First-principles data

| crystal | space group | system | theory | remark | E_vac − E_CBM [eV] |
|---|---|---|---|---|---|
| α-cristobalite GeO2 | - | (001) slab, t_film = 11.0 Å | HSE03 | - | 5.7 |
| Ge1 O4 Zn3 | No. 160 | (11-20) slab, t_film = 6.8 Å | PBE | - | 4.5 |
| 1T-SnSSe | - | ultrathin sheet, 2L | LDA | doubtful | 5.7 |
| Be3CdS3Se | R3m | (11-20) surface, 5.4 Å film | HSE03 | - | 3.8 |